Relaxed structures from a DFT study of the reaction N-H* + Cu(hfac)2 → N-Cu(hfac)* + Hhfac (first ligand exchange) on β-Si3N4(0001) with 6.0 NH2 and 6.0 NH per nm²

They can include metastable forms and reference structures, such as a clean host or a free molecule. Learned potentials proposed many of the starting structures, and made any amorphous part.

A slab (C5CuF6H45N69O2Si45, net moment 1 μB), relaxed in r2SCAN+rVV10 with the first 60 atoms held:
173
Lattice="13.1581 0 0 -6.5791 11.3953 0 0 0 27.5" pbc="T T F"
H 10.907 0.976 6
H 6.859 1.361 6
H 1.971 1.461 6
H 4.328 4.775 6
H 0.28 5.159 6
H 8.55 5.26 6
H -2.251 8.573 6
H 6.859 8.958 6
H 1.971 9.058 6
H 4.546 1.866 6.36
H -0.657 2.727 6.36
H 9.269 3.005 6.359
H -2.033 5.664 6.36
H 5.922 6.525 6.36
H 2.689 6.803 6.359
H 4.546 9.463 6.36
H -0.657 10.323 6.36
H -3.89 10.602 6.359
N 8.772 0 7.197
Si 10.487 0.212 7.197
Si 7.731 1.379 7.197
Si 1.52 2.207 7.197
N -0.203 2.392 7.197
N 4.609 2.426 7.197
N 8.752 2.779 7.197
N 2.193 3.798 7.197
Si 3.908 4.011 7.197
Si 1.152 5.177 7.197
Si 8.099 6.006 7.197
N -1.97 6.225 7.197
N 6.376 6.191 7.197
N 2.173 6.577 7.197
N -4.386 7.597 7.197
Si -2.672 7.809 7.197
Si 7.731 8.975 7.197
Si 1.52 9.804 7.197
N -0.203 9.989 7.197
N 4.609 10.023 7.197
N -4.406 10.375 7.197
N 4.386 0 8.649
N 10.985 1.02 8.649
N 1.97 1.372 8.649
N 6.783 1.406 8.649
Si 5.059 1.591 8.649
Si -1.152 2.42 8.649
Si 9.251 3.586 8.649
N -2.193 3.799 8.649
N 4.406 4.818 8.649
N 0.203 5.205 8.649
N 8.549 5.171 8.649
Si -1.52 5.389 8.649
Si 5.427 6.218 8.649
Si 2.672 7.384 8.649
N 4.386 7.597 8.649
N -2.173 8.617 8.649
N 1.97 8.969 8.649
N 6.782 9.003 8.649
Si 5.059 9.188 8.649
Si -1.152 10.017 8.649
Si -3.908 11.183 8.649
N 8.776 0.002 10.124
Si 10.496 0.199 10.103
Si 7.74 1.386 10.092
Si 1.503 2.211 10.101
N -0.224 2.4 10.098
N 4.612 2.414 10.092
N 8.752 2.798 10.104
N 2.192 3.801 10.131
Si 3.913 4.002 10.102
Si 1.156 5.189 10.103
Si 8.087 6.002 10.105
N -1.964 6.211 10.1
N 6.364 6.186 10.094
N 2.186 6.583 10.09
N 8.773 7.593 10.134
Si -2.666 7.8 10.095
Si 7.738 8.984 10.103
Si 1.512 9.803 10.1
N -0.212 9.992 10.085
N 4.628 10.012 10.097
N -4.398 10.387 10.098
N 6.781 1.4 11.535
Si 5.064 1.584 11.548
Si 2.68 7.396 11.546
N -2.179 8.624 11.535
N 1.991 8.972 11.534
N 10.982 1.008 11.556
N 1.954 1.382 11.553
Si -1.176 2.415 11.559
Si 9.22 3.592 11.583
N 4.428 4.795 11.558
N 0.208 5.213 11.557
N 8.534 5.181 11.571
Si -1.511 5.39 11.568
Si 5.429 6.205 11.56
N 4.399 7.591 11.647
N 6.805 9.008 11.562
Si 5.082 9.182 11.561
Si -1.126 10.009 11.566
Si -3.911 11.203 11.553
N 10.943 3.803 11.681
N -2.192 11.393 11.658
N -0.168 2.42 12.934
N 4.563 2.443 12.946
N 6.439 6.232 12.944
N 2.185 6.509 12.919
N -0.135 9.977 12.921
N 4.585 10.047 12.945
N -4.42 10.335 12.937
Si 10.485 0.217 13.019
Si 7.71 1.285 12.979
Si 1.522 2.214 13.014
N 8.688 2.7 12.968
Si 3.902 4.025 13.02
Si 1.149 5.156 13.016
Si 8.132 6.025 13.032
N -1.998 6.289 12.954
Si -2.672 7.86 12.984
Si 7.718 8.971 13.035
Si 1.532 9.769 13.014
N 2.199 3.794 13.17
N -4.363 7.624 13.209
N 2.205 11.367 13.166
H 4.079 1.813 13.589
H 9.46 2.626 13.634
H -0.506 3.084 13.63
H -2.441 5.664 13.63
H 2.937 6.472 13.607
H 6.086 6.902 13.627
H 4.126 9.421 13.612
H -3.835 10.538 13.738
N 6.62 1.107 14.381
N 10.894 1.133 14.427
N 2.057 1.396 14.426
N 4.342 4.926 14.423
N 0.159 5.077 14.428
N 8.712 5.194 14.429
N -2.051 8.761 14.419
N 2.163 8.94 14.392
N 6.73 8.892 14.441
Cu -1.047 10.694 14.419
H 5.965 1.879 14.48
H 1.87 7.979 14.496
H 11.87 1.347 14.579
H 8.413 4.239 14.564
H 5.318 5.139 14.567
H -0.519 5.807 14.58
H 6.031 9.608 14.575
H 1.64 0.519 14.692
H -1.173 8.322 14.694
H 7.142 0.99 15.246
H 2.23 1.967 15.239
H -2.691 8.649 15.204
H 10.464 0.788 15.275
H 3.89 4.644 15.281
H 0.65 4.851 15.282
H 8.673 5.72 15.29
H 7.208 8.67 15.302
H 1.981 9.441 15.254
O -2.235 11.344 15.853
O 0.278 10.162 16.318
F -4.794 10.533 16.691
C -2.459 10.777 16.956
F 0.287 7.352 17.153
C -0.339 9.618 17.245
F 2.489 1.002 17.549
C -3.859 11.077 17.508
C -1.653 9.899 17.669
C 0.401 8.455 17.935
F 1.703 8.712 18.071
H -2.037 9.433 18.562
F -4.075 10.588 18.735
F -0.091 8.14 19.142

A slab (C5CuF6H45N69O2Si45, net moment 1 μB), relaxed in r2SCAN+rVV10 with the first 60 atoms held:
173
Lattice="13.1581 0 0 -6.5791 11.3953 0 0 0 27.5" pbc="T T F"
H 10.907 0.976 6
H 6.859 1.361 6
H 1.971 1.461 6
H 4.328 4.775 6
H 0.28 5.159 6
H 8.55 5.26 6
H -2.251 8.573 6
H 6.859 8.958 6
H 1.971 9.058 6
H 4.546 1.866 6.36
H -0.657 2.727 6.36
H 9.269 3.005 6.359
H -2.033 5.664 6.36
H 5.922 6.525 6.36
H 2.689 6.803 6.359
H 4.546 9.463 6.36
H -0.657 10.323 6.36
H -3.89 10.602 6.359
N 8.772 0 7.197
Si 10.487 0.212 7.197
Si 7.731 1.379 7.197
Si 1.52 2.207 7.197
N -0.203 2.392 7.197
N 4.609 2.426 7.197
N 8.752 2.779 7.197
N 2.193 3.798 7.197
Si 3.908 4.011 7.197
Si 1.152 5.177 7.197
Si 8.099 6.006 7.197
N -1.97 6.225 7.197
N 6.376 6.191 7.197
N 2.173 6.577 7.197
N -4.386 7.597 7.197
Si -2.672 7.809 7.197
Si 7.731 8.975 7.197
Si 1.52 9.804 7.197
N -0.203 9.989 7.197
N 4.609 10.023 7.197
N -4.406 10.375 7.197
N 4.386 0 8.649
N 10.985 1.02 8.649
N 1.97 1.372 8.649
N 6.783 1.406 8.649
Si 5.059 1.591 8.649
Si -1.152 2.42 8.649
Si 9.251 3.586 8.649
N -2.193 3.799 8.649
N 4.406 4.818 8.649
N 0.203 5.205 8.649
N 8.549 5.171 8.649
Si -1.52 5.389 8.649
Si 5.427 6.218 8.649
Si 2.672 7.384 8.649
N 4.386 7.597 8.649
N -2.173 8.617 8.649
N 1.97 8.969 8.649
N 6.782 9.003 8.649
Si 5.059 9.188 8.649
Si -1.152 10.017 8.649
Si -3.908 11.183 8.649
N 8.767 0.002 10.129
Si 10.489 0.208 10.101
Si 7.736 1.393 10.104
Si 1.507 2.203 10.104
N -0.215 2.396 10.092
N 4.613 2.405 10.1
N 8.754 2.797 10.095
N 2.191 3.796 10.132
Si 3.912 3.995 10.101
Si 1.156 5.185 10.102
Si 8.089 6.009 10.101
N -1.959 6.218 10.094
N 6.362 6.191 10.097
N 2.182 6.586 10.092
N -4.382 7.599 10.127
Si -2.662 7.801 10.105
Si 7.739 8.984 10.095
Si 1.507 9.808 10.092
N -0.221 9.983 10.106
N 4.609 10.016 10.08
N -4.398 10.389 10.102
N 10.968 1.038 11.539
Si 2.673 7.39 11.549
N 1.975 8.971 11.535
N 6.778 8.99 11.53
N 1.96 1.372 11.561
N 6.791 1.412 11.559
Si 5.07 1.577 11.564
Si -1.164 2.421 11.551
Si 9.249 3.608 11.553
N -2.191 3.811 11.647
N 4.402 4.805 11.552
N 0.212 5.231 11.557
N 8.538 5.184 11.551
Si -1.509 5.398 11.561
Si 5.417 6.206 11.555
N -2.175 8.602 11.569
Si 5.058 9.209 11.552
Si -1.145 9.989 11.585
Si -3.92 11.186 11.577
N 4.387 7.597 11.662
N -2.191 11.376 11.691
N -0.156 2.42 12.932
N 4.567 2.455 12.941
N 8.75 2.741 12.935
N 6.425 6.187 12.936
N -2.034 6.26 12.942
N 2.176 6.529 12.949
N 4.576 10.091 12.893
Si 10.503 0.236 13.011
Si 7.723 1.381 13.022
Si 1.538 2.215 13.02
Si 3.896 4.021 13.013
Si 1.132 5.164 13.022
Si 8.122 5.988 13.031
Si -2.707 7.828 13.03
Si 7.677 8.936 12.991
Si 1.611 9.838 12.974
N -0.102 9.971 12.97
N -4.464 10.317 12.964
N 8.786 0.03 13.176
N 2.191 3.808 13.175
N 8.739 7.599 13.182
H 4.153 1.829 13.632
H 9.508 2.693 13.615
H -0.498 3.092 13.619
H -2.451 5.626 13.625
H 2.963 6.416 13.59
H -3.695 10.231 13.633
H -0.432 10.665 13.645
H 5.976 6.597 13.745
N 10.92 1.138 14.426
N 6.728 1.294 14.432
N 2.112 1.402 14.429
N 4.339 4.92 14.431
N 0.124 5.079 14.417
N 8.707 5.177 14.427
H 1.998 8.019 14.432
N -2.292 8.743 14.433
N 2.325 8.983 14.373
Cu 4.437 8.956 14.385
N 6.571 8.979 14.406
H 1.85 0.439 14.575
H 11.889 1.36 14.598
H 6.057 2.037 14.564
H 8.414 4.219 14.553
H -0.553 5.816 14.551
H -1.315 8.935 14.599
H 5.321 4.943 14.669
H 6.595 9.917 14.802
H 3.803 4.662 15.249
H 6.832 8.327 15.151
H 2.086 9.452 15.243
H 10.434 0.883 15.273
H 7.239 1.128 15.289
H 2.081 1.936 15.285
H 0.613 4.877 15.278
H 8.551 5.711 15.276
H -2.757 8.44 15.278
O 4.562 8.106 16.124
F 1.984 6.669 16.372
O 7.051 6.76 16.385
F 6.758 3.758 16.801
C 4.213 7.232 16.956
C 6.362 6.07 17.138
C 2.728 7.245 17.352
C 5.012 6.253 17.522
F 2.274 8.502 17.492
C 7.028 4.772 17.663
F 8.354 4.891 17.731
H 4.582 5.579 18.247
F 2.459 6.587 18.484
F 6.583 4.39 18.87

A slab (C5CuF6H45N69O2Si45, net moment 1 μB), relaxed in r2SCAN+rVV10 with the first 60 atoms held:
173
Lattice="13.1581 0 0 -6.5791 11.3953 0 0 0 27.5" pbc="T T F"
H 10.907 0.976 6
H 6.859 1.361 6
H 1.971 1.461 6
H 4.328 4.775 6
H 0.28 5.159 6
H 8.55 5.26 6
H -2.251 8.573 6
H 6.859 8.958 6
H 1.971 9.058 6
H 4.546 1.866 6.36
H -0.657 2.727 6.36
H 9.269 3.005 6.359
H -2.033 5.664 6.36
H 5.922 6.525 6.36
H 2.689 6.803 6.359
H 4.546 9.463 6.36
H -0.657 10.323 6.36
H -3.89 10.602 6.359
N 8.772 0 7.197
Si 10.487 0.212 7.197
Si 7.731 1.379 7.197
Si 1.52 2.207 7.197
N -0.203 2.392 7.197
N 4.609 2.426 7.197
N 8.752 2.779 7.197
N 2.193 3.798 7.197
Si 3.908 4.011 7.197
Si 1.152 5.177 7.197
Si 8.099 6.006 7.197
N -1.97 6.225 7.197
N 6.376 6.191 7.197
N 2.173 6.577 7.197
N -4.386 7.597 7.197
Si -2.672 7.809 7.197
Si 7.731 8.975 7.197
Si 1.52 9.804 7.197
N -0.203 9.989 7.197
N 4.609 10.023 7.197
N -4.406 10.375 7.197
N 4.386 0 8.649
N 10.985 1.02 8.649
N 1.97 1.372 8.649
N 6.783 1.406 8.649
Si 5.059 1.591 8.649
Si -1.152 2.42 8.649
Si 9.251 3.586 8.649
N -2.193 3.799 8.649
N 4.406 4.818 8.649
N 0.203 5.205 8.649
N 8.549 5.171 8.649
Si -1.52 5.389 8.649
Si 5.427 6.218 8.649
Si 2.672 7.384 8.649
N 4.386 7.597 8.649
N -2.173 8.617 8.649
N 1.97 8.969 8.649
N 6.782 9.003 8.649
Si 5.059 9.188 8.649
Si -1.152 10.017 8.649
Si -3.908 11.183 8.649
N 8.768 0.003 10.127
Si 10.49 0.209 10.101
Si 7.736 1.394 10.103
Si 1.507 2.204 10.104
N -0.216 2.396 10.093
N 4.614 2.404 10.099
N 8.753 2.8 10.097
N 2.191 3.795 10.126
Si 3.911 3.996 10.104
Si 1.156 5.184 10.103
Si 8.09 6.008 10.102
N -1.96 6.217 10.093
N 6.363 6.193 10.097
N 2.181 6.586 10.092
N -4.382 7.599 10.131
Si -2.662 7.8 10.105
Si 7.74 8.984 10.092
Si 1.507 9.809 10.091
N -0.221 9.982 10.105
N 4.609 10.017 10.08
N -4.397 10.388 10.102
N 10.969 1.036 11.541
Si 2.671 7.389 11.548
N 1.976 8.972 11.534
N 6.778 8.987 11.527
Si 5.056 9.209 11.55
N 1.96 1.373 11.56
N 6.792 1.409 11.558
Si 5.07 1.576 11.563
Si -1.161 2.419 11.554
Si 9.248 3.61 11.558
N -2.192 3.809 11.649
N 4.399 4.803 11.555
N 0.212 5.235 11.555
N 8.546 5.19 11.557
Si -1.508 5.396 11.558
Si 5.41 6.203 11.551
N -2.175 8.599 11.57
Si -1.146 9.989 11.584
Si -3.922 11.189 11.576
N 4.383 7.599 11.656
N -2.192 11.374 11.69
N -0.153 2.422 12.933
N 4.574 2.452 12.94
N 8.743 2.746 12.944
N 6.423 6.205 12.923
N -2.04 6.258 12.938
N 4.59 10.086 12.902
Si 10.51 0.231 13.014
Si 7.726 1.375 13.019
Si 1.543 2.223 13.02
Si 3.9 4.018 13.029
Si 1.131 5.165 13.026
Si 8.107 5.995 13.03
N 2.172 6.535 12.95
Si -2.704 7.827 13.03
Si 7.676 8.932 12.983
Si 1.608 9.834 12.973
N -0.104 9.971 12.968
N -4.469 10.315 12.962
N 8.791 0.025 13.174
N 2.193 3.815 13.154
N 8.741 7.598 13.201
H 4.151 1.828 13.629
H 9.513 2.675 13.611
H -0.486 3.1 13.62
H -2.426 5.616 13.628
H 2.94 6.463 13.616
H -3.707 10.242 13.639
H -0.429 10.672 13.638
H 5.885 6.319 13.773
Cu 4.446 8.878 14.342
N 10.915 1.156 14.418
N 6.728 1.271 14.426
N 2.127 1.419 14.43
N 4.394 4.852 14.441
N 0.122 5.076 14.417
N 8.636 5.181 14.448
N -2.276 8.742 14.43
N 2.319 8.988 14.382
N 6.569 8.977 14.412
H -0.545 5.824 14.537
H 1.98 8.034 14.495
H 1.84 0.471 14.612
H 11.884 1.386 14.577
H 6.029 1.988 14.562
H 8.383 4.216 14.592
H -1.297 8.943 14.573
H 5.329 4.732 14.796
H 6.573 9.924 14.788
H 3.737 5.044 15.188
H 6.907 8.367 15.152
H 2.117 9.506 15.234
H 10.46 0.864 15.271
H 7.225 1.075 15.283
H 2.13 1.983 15.269
H 0.659 4.945 15.268
H 8.674 5.71 15.306
H -2.714 8.437 15.288
O 4.334 7.662 15.868
O 2.306 5.66 16.417
F 4.459 10.323 16.775
C 3.977 8.016 17.032
C 2.181 6.374 17.409
F 6.048 9.06 17.534
C 4.715 9.249 17.573
F -0.108 6.845 17.762
C 2.998 7.458 17.83
F 0.551 4.833 18.223
C 0.916 6.115 18.265
H 2.806 7.9 18.795
F 4.39 9.598 18.818
F 1.058 6.463 19.554

A slab (C5CuF6H45N69O2Si45, net moment 1 μB), relaxed in r2SCAN+rVV10 with the first 60 atoms held:
173
Lattice="13.1581 0 0 -6.5791 11.3953 0 0 0 27.5" pbc="T T F"
H 10.907 0.976 6
H 6.859 1.361 6
H 1.971 1.461 6
H 4.328 4.775 6
H 0.28 5.159 6
H 8.55 5.26 6
H -2.251 8.573 6
H 6.859 8.958 6
H 1.971 9.058 6
H 4.546 1.866 6.36
H -0.657 2.727 6.36
H 9.268 3.005 6.359
H -2.033 5.664 6.36
H 5.922 6.525 6.36
H 2.69 6.803 6.359
H 4.546 9.463 6.36
H -0.657 10.323 6.36
H -3.89 10.602 6.359
N 8.772 0 7.197
Si 10.487 0.212 7.197
Si 7.731 1.378 7.197
Si 1.52 2.207 7.197
N -0.203 2.392 7.197
N 4.609 2.426 7.197
N 8.752 2.779 7.197
N 2.193 3.798 7.197
Si 3.908 4.011 7.197
Si 1.152 5.177 7.197
Si 8.099 6.006 7.197
N -1.97 6.225 7.197
N 6.376 6.19 7.197
N 2.173 6.577 7.197
N -4.386 7.597 7.197
Si -2.672 7.809 7.197
Si 7.731 8.975 7.197
Si 1.52 9.804 7.197
N -0.203 9.989 7.197
N 4.609 10.023 7.197
N -4.406 10.375 7.197
N 4.386 0 8.649
N 10.985 1.02 8.649
N 1.97 1.372 8.649
N 6.782 1.406 8.649
Si 5.059 1.591 8.649
Si -1.152 2.42 8.649
Si 9.251 3.586 8.649
N -2.193 3.798 8.649
N 4.406 4.818 8.649
N 0.203 5.205 8.649
N 8.549 5.171 8.649
Si -1.52 5.39 8.649
Si 5.427 6.218 8.649
Si 2.672 7.384 8.649
N 4.386 7.597 8.649
N -2.173 8.617 8.649
N 1.97 8.969 8.649
N 6.782 9.003 8.649
Si 5.059 9.188 8.649
Si -1.152 10.017 8.649
Si -3.908 11.183 8.649
N 8.775 0.002 10.125
Si 10.496 0.199 10.103
Si 7.739 1.387 10.092
Si 1.503 2.211 10.101
N -0.225 2.399 10.098
N 4.612 2.414 10.092
N 8.752 2.798 10.104
N 2.192 3.801 10.131
Si 3.913 4.002 10.103
Si 1.156 5.189 10.103
Si 8.087 6.003 10.105
N -1.964 6.211 10.1
N 6.364 6.186 10.095
N 2.186 6.583 10.09
N -4.386 7.594 10.135
Si -2.666 7.8 10.096
Si 7.738 8.984 10.104
Si 1.512 9.803 10.1
N -0.212 9.991 10.086
N 4.628 10.012 10.097
N -4.399 10.387 10.098
N 6.781 1.401 11.535
Si 5.064 1.585 11.548
Si 2.68 7.396 11.547
N -2.178 8.624 11.537
N 1.99 8.972 11.535
N 10.981 1.008 11.557
N 1.953 1.382 11.553
Si -1.176 2.415 11.558
Si 9.22 3.593 11.583
N 4.428 4.795 11.559
N 0.208 5.214 11.557
N 8.534 5.181 11.572
Si -1.511 5.39 11.568
Si 5.429 6.205 11.561
N 4.399 7.591 11.647
N 6.805 9.009 11.563
Si 5.081 9.182 11.561
Si -1.127 10.009 11.567
Si -3.911 11.203 11.553
N 10.942 3.803 11.68
N -2.192 11.393 11.657
N -0.169 2.421 12.933
N 4.562 2.442 12.946
N 6.439 6.233 12.944
N 2.184 6.509 12.92
N -0.134 9.978 12.921
N 4.585 10.048 12.946
N -4.419 10.336 12.938
Si 10.485 0.217 13.02
Si 7.71 1.285 12.979
Si 1.521 2.214 13.014
N 8.688 2.7 12.968
Si 3.901 4.025 13.02
Si 1.148 5.156 13.016
Si 8.132 6.026 13.033
N -1.998 6.287 12.955
Si -2.671 7.858 12.986
Si 7.718 8.972 13.035
Si 1.533 9.77 13.014
N 2.199 3.794 13.17
N -4.362 7.624 13.21
N 2.205 11.367 13.167
H 4.077 1.813 13.588
H 9.461 2.626 13.634
H -0.507 3.085 13.629
H -2.442 5.663 13.631
H 2.936 6.471 13.607
H 6.086 6.903 13.627
H 4.127 9.422 13.614
H -3.827 10.531 13.737
N 6.62 1.11 14.381
N 10.894 1.132 14.429
N 2.055 1.398 14.426
N 4.34 4.927 14.423
N 0.159 5.074 14.429
N 8.711 5.194 14.43
N -2.049 8.757 14.422
N 2.163 8.94 14.393
N 6.731 8.893 14.443
Cu -1.043 10.693 14.422
H 5.965 1.882 14.477
H 1.871 7.978 14.496
H 11.87 1.347 14.577
H 8.412 4.239 14.562
H 5.316 5.14 14.568
H -0.522 5.8 14.585
H 6.033 9.609 14.576
H 1.647 0.515 14.688
H -1.168 8.32 14.693
H 7.144 0.997 15.245
H 2.221 1.968 15.242
H -2.685 8.645 15.209
H 10.467 0.783 15.276
H 3.888 4.646 15.281
H 0.647 4.835 15.281
H 8.667 5.719 15.291
H 7.21 8.673 15.304
H 1.98 9.441 15.255
O -2.247 11.337 15.839
O 0.286 10.188 16.312
F -4.785 10.551 16.711
C -2.45 10.807 16.964
C -0.304 9.704 17.289
F 0.479 7.485 17.361
F 2.494 1.035 17.54
C -3.85 11.109 17.517
C -1.62 9.979 17.709
C 0.492 8.639 18.069
F 1.769 9.001 18.219
H -1.984 9.557 18.632
F -4.059 10.638 18.752
F -0.009 8.37 19.283

A slab (C5CuF6H45N69O2Si45, net moment 1 μB), relaxed in r2SCAN+rVV10 with the first 60 atoms held:
173
Lattice="13.1581 0 0 -6.5791 11.3953 0 0 0 27.5" pbc="T T F"
H 10.907 0.976 6
H 6.859 1.361 6
H 1.971 1.461 6
H 4.328 4.775 6
H 0.28 5.159 6
H 8.55 5.26 6
H -2.251 8.573 6
H 6.859 8.958 6
H 1.971 9.058 6
H 4.546 1.866 6.36
H -0.657 2.727 6.36
H 9.268 3.005 6.359
H -2.033 5.664 6.36
H 5.922 6.525 6.36
H 2.69 6.803 6.359
H 4.546 9.463 6.36
H -0.657 10.323 6.36
H -3.89 10.602 6.359
N 8.772 0 7.197
Si 10.487 0.212 7.197
Si 7.731 1.378 7.197
Si 1.52 2.207 7.197
N -0.203 2.392 7.197
N 4.609 2.426 7.197
N 8.752 2.779 7.197
N 2.193 3.798 7.197
Si 3.908 4.011 7.197
Si 1.152 5.177 7.197
Si 8.099 6.006 7.197
N -1.97 6.225 7.197
N 6.376 6.19 7.197
N 2.173 6.577 7.197
N -4.386 7.597 7.197
Si -2.672 7.809 7.197
Si 7.731 8.975 7.197
Si 1.52 9.804 7.197
N -0.203 9.989 7.197
N 4.609 10.023 7.197
N -4.406 10.375 7.197
N 4.386 0 8.649
N 10.985 1.02 8.649
N 1.97 1.372 8.649
N 6.782 1.406 8.649
Si 5.059 1.591 8.649
Si -1.152 2.42 8.649
Si 9.251 3.586 8.649
N -2.193 3.798 8.649
N 4.406 4.818 8.649
N 0.203 5.205 8.649
N 8.549 5.171 8.649
Si -1.52 5.39 8.649
Si 5.427 6.218 8.649
Si 2.672 7.384 8.649
N 4.386 7.597 8.649
N -2.173 8.617 8.649
N 1.97 8.969 8.649
N 6.782 9.003 8.649
Si 5.059 9.188 8.649
Si -1.152 10.017 8.649
Si -3.908 11.183 8.649
Si 10.492 0.198 10.101
Si 7.74 1.387 10.1
Si 1.508 2.208 10.101
N -0.218 2.391 10.095
N 4.617 2.414 10.097
N 8.758 2.792 10.095
N 2.193 3.799 10.123
Si 3.913 4.001 10.103
Si 1.161 5.188 10.097
Si 8.085 6.008 10.102
N -1.962 6.211 10.097
N 6.359 6.19 10.096
N 2.181 6.592 10.096
N -4.386 7.598 10.129
Si -2.665 7.797 10.103
Si 7.738 8.988 10.103
Si 1.505 9.804 10.102
N -0.22 9.987 10.096
N 4.619 10.009 10.096
N -4.397 10.391 10.097
N 2.193 11.393 10.126
Si -1.17 2.404 11.549
N 0.216 5.213 11.548
N 10.98 1.004 11.554
N 1.957 1.381 11.556
N 6.799 1.408 11.554
Si 5.081 1.584 11.551
Si 9.243 3.603 11.555
N 4.404 4.805 11.556
N 8.533 5.177 11.556
Si -1.503 5.383 11.558
Si 5.416 6.205 11.559
Si 2.668 7.404 11.557
N -2.167 8.597 11.559
N 1.951 8.974 11.558
N 6.797 9.015 11.558
Si 5.078 9.185 11.559
Si -1.163 10.002 11.558
Si -3.913 11.202 11.56
N 4.387 0 11.656
N 10.963 3.797 11.65
N 4.386 7.598 11.652
N -0.158 2.4 12.924
N 4.591 2.472 12.928
N 8.746 2.73 12.938
N -2.005 6.247 12.947
N 6.421 6.21 12.941
N 2.171 6.526 12.94
N -0.156 10.011 12.941
N 4.569 10.056 12.938
N -4.405 10.322 12.943
Si 10.477 0.23 13.024
Si 7.725 1.363 13.018
Si 1.536 2.213 13.023
Si 3.903 4.033 13.028
Si 1.149 5.159 13.005
Si 8.116 6.005 13.023
Si -2.679 7.82 13.023
Si 7.724 8.957 13.023
Si 1.541 9.804 13.025
N 8.77 0 13.182
N 2.198 3.796 13.154
N -4.383 7.594 13.181
H 9.499 2.693 13.624
H -2.417 5.617 13.634
H 2.92 6.482 13.63
H 6.076 6.876 13.631
H 4.172 9.424 13.632
H -3.647 10.268 13.622
H -0.512 10.666 13.633
H 4.458 1.853 13.716
H -0.58 2.925 13.682
N 10.905 1.131 14.433
N 6.735 1.316 14.444
N 4.317 4.909 14.447
N 8.686 5.179 14.43
N -2.241 8.723 14.432
N 6.725 8.884 14.429
N 2.104 8.98 14.431
N 1.876 1.436 14.523
N 0.235 5.189 14.481
H 1.684 0.441 14.55
H 8.373 4.23 14.578
H 5.283 5.131 14.631
H -0.385 5.986 14.579
H 1.801 8.033 14.601
H -1.259 8.91 14.578
H 6.072 9.639 14.581
H 11.879 1.269 14.658
H 6.23 2.158 14.682
H 2.76 1.62 14.974
H 10.386 0.89 15.266
H 7.228 0.973 15.258
H 3.804 4.676 15.287
H 8.639 5.719 15.282
H -2.683 8.403 15.283
H 7.216 8.656 15.283
H 2.12 9.527 15.28
Cu 0.665 4.037 15.782
O -0.247 2.579 16.653
O 2.287 3.805 16.795
F 6.222 10.981 16.83
F 4.671 2.162 16.852
C 0.319 1.766 17.42
C 2.513 2.802 17.522
C 12.625 0.535 17.773
F 11.324 0.832 17.81
C 1.626 1.804 17.91
C 3.989 2.656 17.913
F 4.534 3.832 18.227
H 1.969 1.014 18.56
F 4.183 1.818 18.938
F 6.384 11.392 18.953
